DFT results

tavorite LiPVO4F, Sn dopant on a P site, sublattice concentration 1/4 by r2SCAN meta-GGA => net spin moment of the cell 7 μB, largest spin moment on one atom 1.616 μB
BaTi5O11 (space group P21/c), neutral Ba vacancy, 68-atom cell by LAK (remark: doubtful) => net spin moment of the cell 2 μB
AlCr (space group Pnma, #62), neutral antisite Al on the Cr sublattice (next to 10 Al and 4 Cr), 32-atom host supercell by GGA-PBEsol (remark: doubtful: the moment doesn't fit the electron count, so bands are partly filled on this k-mesh) => net spin moment of the cell 1.348 μB, largest spin moment on one atom 0.944 μB
Ba4NaB3N6 (space group Im-3m, #229), neutral N interstitial, 28-atom host supercell by TASK => net spin moment of the cell 1 μB, largest spin moment on one atom 0.348 μB